non-crystalline Si-P-La-Ca-O (cation ratio Si:P:La:Ca = 55:23:12:10) by r2SCAN (remark: a learned potential made the glass) -> static relative permittivity ε_r 6.76
amorphous Hf95Al5 oxynitride with 14% N by r2SCAN (remark: a learned potential made the glass) -> static relative permittivity ε_r 21.6
non-crystalline Si-Al-B-O (cation ratio Si:Al:B = 49:26:25) by r2SCAN (remark: a learned potential made the glass) -> static relative permittivity ε_r 4.45
non-crystalline ITZO (Zn:In:Sn = 62:21:17) by r2SCAN (remark: a learned potential made the glass) -> static relative permittivity ε_r 14.0
non-crystalline germanium-arsenic-selenium (5 at.% Ge, 8 at.% As and 87 at.% Se) by r2SCAN (remark: a learned potential made the glass) -> static relative permittivity ε_r 8.61
non-crystalline Zn-In-W-O (cation ratio Zn:In:W = 54:35:11) by r2SCAN (remark: a learned potential made the glass) -> static relative permittivity ε_r 15.3
non-crystalline In-Si-O (cation ratio In:Si = 72:28) by r2SCAN (remark: a learned potential made the glass) -> static relative permittivity ε_r 12.9
non-crystalline Al-Hf-Zr-O (cation ratio Al:Hf:Zr = 41:36:23) by r2SCAN (remark: a learned potential made the glass) -> static relative permittivity ε_r 15.6